DFT results

| Formula | Symmetry | Case | Method | Remark | Volume [Å³/atom] |
|---|---|---|---|---|---|
| Co₂Ge₂PdPt | #38 | - | PBEsol | - | 13.4 |
| AgAlTe₄Ti | #82 | - | r2SCAN | - | 33.0 |
| CoRu | #51 | - | PBEsol | - | 11.7 |
| BaCuLuS₃ | #63 | - | MACE-MPA-0 (machine-learned potential) | - | 22.5 |
| C₃H₇PO₂ | #2 | at 1 GPa | rVV10 | - | 9.3 |
| HfN₂V | #59 | - | PBEsol | not the ground state; doubtful | 10.0 |
| Pb8S5SeTe2 | P2/m | - | r2SCAN | - | 29.0 |
| Ir₆PdSn₄ | #156 | - | PBEsol | - | 17.0 |
| Cd₂PbSTe₂ | #44 | +1.5% biaxial strain in the (001) plane | PET-OMAD-S (machine-learned potential) | - | 34.4 |
| In₃Mn₂Ni | #123 | +3% biaxial strain in the (110) plane | SevenNet-0 (machine-learned potential) | - | 17.7 |
| Co₃FeMnNi₂Pt | #10 | +3.6% biaxial strain in the (001) plane | PET-OMat-S (machine-learned potential) | - | 12.4 |
| Ba₄O₁₂Ru₂TaZr | #166 | +0.5% biaxial strain in the (0001) plane | MACE-MPA-0 (machine-learned potential) | - | 14.9 |
| Al₂STe₂ | #44 | - | optB88-vdW | - | 29.8 |
| S₃SeW₂ | #160 | - | rVV10 | - | 19.2 |
| Au₄Cd₃Zr₂ | #164 | - | SOGGA | - | 18.6 |
| CoMn₃ | #129 | - | PET-OMat-S (machine-learned potential) | - | 10.7 |